compound  case  method  remark  initial-state O 1s binding-energy shift (relative to its element's mean in the defect-free film) [eV]  initial-state O 1s binding-energy shift (relative to the same atom without the defect) [eV]
amorphous In-Ga-Zn oxide (In:Ga:Zn = 4:1:1)  O atom (bonded to 3 In; 1.89 Å from the defect) at interstitial H (charge +1; as a hydroxyl; nearest metals In at 2.5 Å, Zn at 2.5 Å, In at 2.6 Å, In at 2.8 Å and In at 3.0 Å)  r²SCAN  not checked against measurements; a learned potential made the glass; without the cell's charged background, about 0.2 eV higher per unit of positive charge; with the core hole its sign may differ  -0.07  0.21